crystal; case; method; remark; intensity-weighted average harmonic wavenumber [cm^-1]
a-SiO2 terminated by OH at an areal density of 4.1 nm⁻²; "band of the O-C stretch of CH3 bonded to O (mixed with the Si-O stretch of O bonded to Hf and Si; the 3rd highest in wavenumber of 3 such; 2 modes per cell) at the reacting site before the step O-H* + O-Hf(OMe)3* → (O)2Hf(OMe)2* + MeOH (earlier: Hf(OMe)4 monomer binds at O-H and loses OMe as MeOH), cell covering 1.5 square nanometres"; PBEsol; "such values missed their lab check in r2SCAN+rVV10; one small patch, and a learned potential made the glass"; 1025